Simulation summary

Compound	Symmetry	Functional	Result
orthorhombic Mn₂BaO₃	Immm	r²SCAN+U	square root of the per-axis mean-square displacement (MSD) of Ba at 298 K 0.088 Å; square root of the per-axis mean-square displacement (MSD) of Mn at 298 K 0.080 Å; square root of the per-axis mean-square displacement (MSD) of O at 298 K 0.091 Å
monoclinic BiSe₂	C2/m	r²SCAN+rVV10	square root of the per-axis mean-square displacement (MSD) of Bi at 298 K 0.138 Å; square root of the per-axis mean-square displacement (MSD) of Se at 298 K 0.130 Å
trigonal Sr₃Se₂S	P3̄m1	r²SCAN+rVV10	square root of the per-axis mean-square displacement (MSD) of Sr at 298 K 0.095 Å; square root of the per-axis mean-square displacement (MSD) of Se at 298 K 0.094 Å; square root of the per-axis mean-square displacement (MSD) of S at 298 K 0.096 Å
monoclinic Bi₂Se₃	P2₁/m	r²SCAN+rVV10	square root of the per-axis mean-square displacement (MSD) of Bi at 298 K 0.137 Å; square root of the per-axis mean-square displacement (MSD) of Se at 298 K 0.126 Å
Na2PtH6	Fm-3m	r²SCAN	square root of the per-axis mean-square displacement (MSD) of Na at 298 K 0.143 Å; square root of the per-axis mean-square displacement (MSD) of Pt at 298 K 0.105 Å; square root of the per-axis mean-square displacement (MSD) of H at 298 K 0.188 Å
hexagonal HfBaSi₃O₉	P6̄c2	r²SCAN	square root of the per-axis mean-square displacement (MSD) of Ba at 298 K 0.110 Å; square root of the per-axis mean-square displacement (MSD) of Hf at 298 K 0.067 Å; square root of the per-axis mean-square displacement (MSD) of Si at 298 K 0.067 Å; square root of the per-axis mean-square displacement (MSD) of O at 298 K 0.094 Å
trigonal MgSb₄Te₇	P3̄m1	r²SCAN+rVV10	square root of the per-axis mean-square displacement (MSD) of Mg at 298 K 0.123 Å; square root of the per-axis mean-square displacement (MSD) of Sb at 298 K 0.122 Å; square root of the per-axis mean-square displacement (MSD) of Te at 298 K 0.108 Å
rhombohedral PbSb₂Te₄	R3̄m	r²SCAN+rVV10	square root of the per-axis mean-square displacement (MSD) of Pb at 298 K 0.120 Å; square root of the per-axis mean-square displacement (MSD) of Sb at 298 K 0.123 Å; square root of the per-axis mean-square displacement (MSD) of Te at 298 K 0.105 Å
orthorhombic MgCaSrSbP	Cmc2₁	r²SCAN+rVV10	square root of the per-axis mean-square displacement (MSD) of Sr at 298 K 0.110 Å; square root of the per-axis mean-square displacement (MSD) of Ca at 298 K 0.104 Å; square root of the per-axis mean-square displacement (MSD) of Mg at 298 K 0.101 Å; square root of the per-axis mean-square displacement (MSD) of Sb at 298 K 0.093 Å; square root of the per-axis mean-square displacement (MSD) of P at 298 K 0.100 Å
monoclinic Ca₃Li₄Si₂N₆	C2/m	r²SCAN	square root of the per-axis mean-square displacement (MSD) of Li at 298 K 0.100 Å; square root of the per-axis mean-square displacement (MSD) of Ca at 298 K 0.093 Å; square root of the per-axis mean-square displacement (MSD) of Si at 298 K 0.059 Å; square root of the per-axis mean-square displacement (MSD) of N at 298 K 0.075 Å
orthorhombic AlH₃	Pnnm	r²SCAN	square root of the per-axis mean-square displacement (MSD) of Al at 298 K 0.091 Å; square root of the per-axis mean-square displacement (MSD) of H at 298 K 0.168 Å
cubic MnTlF₃	Pm3̄m	r²SCAN+U	square root of the per-axis mean-square displacement (MSD) of Tl at 298 K 0.146 Å; square root of the per-axis mean-square displacement (MSD) of Mn at 298 K 0.087 Å; square root of the per-axis mean-square displacement (MSD) of F at 298 K 0.146 Å
defect chalcopyrite Ga₂HgS₄	-	r²SCAN	square root of the per-axis mean-square displacement (MSD) of Hg at 298 K 0.141 Å; square root of the per-axis mean-square displacement (MSD) of Ga at 298 K 0.104 Å; square root of the per-axis mean-square displacement (MSD) of S at 298 K 0.108 Å
suolunite (Ca₂Si₂O₅(OH)₂·H₂O)	-	r²SCAN	square root of the per-axis mean-square displacement (MSD) of Ca at 298 K 0.086 Å; square root of the per-axis mean-square displacement (MSD) of H at 298 K 0.150 Å; square root of the per-axis mean-square displacement (MSD) of Si at 298 K 0.074 Å; square root of the per-axis mean-square displacement (MSD) of O at 298 K 0.101 Å
orthorhombic Sn₂Sr₃Ba	Pmc2₁	r²SCAN	square root of the per-axis mean-square displacement (MSD) of Ba at 298 K 0.132 Å; square root of the per-axis mean-square displacement (MSD) of Sr at 298 K 0.133 Å; square root of the per-axis mean-square displacement (MSD) of Sn at 298 K 0.121 Å
monoclinic InBr₃	C2/m	r²SCAN+rVV10	square root of the per-axis mean-square displacement (MSD) of In at 298 K 0.145 Å; square root of the per-axis mean-square displacement (MSD) of Br at 298 K 0.157 Å
MnP-type NiSi	Pnma	r²SCAN	square root of the per-axis mean-square displacement (MSD) of Ni at 298 K 0.065 Å; square root of the per-axis mean-square displacement (MSD) of Si at 298 K 0.068 Å
churchite-(Y) (YPO₄·2H₂O)	-	r²SCAN+rVV10	square root of the per-axis mean-square displacement (MSD) of Y at 298 K 0.077 Å; square root of the per-axis mean-square displacement (MSD) of H at 298 K 0.161 Å; square root of the per-axis mean-square displacement (MSD) of P at 298 K 0.075 Å; square root of the per-axis mean-square displacement (MSD) of O at 298 K 0.105 Å
tetragonal TiCu₂Rb₂S₄	P4₂/mcm	r²SCAN	square root of the per-axis mean-square displacement (MSD) of Rb at 298 K 0.137 Å; square root of the per-axis mean-square displacement (MSD) of Cu at 298 K 0.121 Å; square root of the per-axis mean-square displacement (MSD) of Ti at 298 K 0.087 Å; square root of the per-axis mean-square displacement (MSD) of S at 298 K 0.105 Å
Sr2YSbO6	P21/c	r²SCAN	square root of the per-axis mean-square displacement (MSD) of Sr at 298 K 0.086 Å; square root of the per-axis mean-square displacement (MSD) of Y at 298 K 0.061 Å; square root of the per-axis mean-square displacement (MSD) of Sb at 298 K 0.052 Å; square root of the per-axis mean-square displacement (MSD) of O at 298 K 0.089 Å
rhombohedral Sn₂Ni₂NbSc	R3m	r²SCAN	square root of the per-axis mean-square displacement (MSD) of Sc at 298 K 0.071 Å; square root of the per-axis mean-square displacement (MSD) of Nb at 298 K 0.062 Å; square root of the per-axis mean-square displacement (MSD) of Ni at 298 K 0.067 Å; square root of the per-axis mean-square displacement (MSD) of Sn at 298 K 0.066 Å
orthorhombic Ni₅Sc₉Ge₈	Immm	r²SCAN	square root of the per-axis mean-square displacement (MSD) of Sc at 298 K 0.080 Å; square root of the per-axis mean-square displacement (MSD) of Ni at 298 K 0.091 Å; square root of the per-axis mean-square displacement (MSD) of Ge at 298 K 0.077 Å
Al3Sn(BO3)4	R32	r²SCAN	square root of the per-axis mean-square displacement (MSD) of Al at 298 K 0.058 Å; square root of the per-axis mean-square displacement (MSD) of Sn at 298 K 0.074 Å; square root of the per-axis mean-square displacement (MSD) of B at 298 K 0.063 Å; square root of the per-axis mean-square displacement (MSD) of O at 298 K 0.072 Å
orthorhombic NiMnO₃H	Cmc2₁	r²SCAN+U	square root of the per-axis mean-square displacement (MSD) of Ni at 298 K 0.066 Å; square root of the per-axis mean-square displacement (MSD) of Mn at 298 K 0.065 Å; square root of the per-axis mean-square displacement (MSD) of O at 298 K 0.075 Å; square root of the per-axis mean-square displacement (MSD) of H at 298 K 0.127 Å